r2SCAN-L gives the I_Te defect in ScPd5Te (scandium palladium telluride) (P4/mmm) (1 in 4) (remark: doubtful: it includes the strain energy of another functional's geometry) a substitutional energy of 1.17 eV.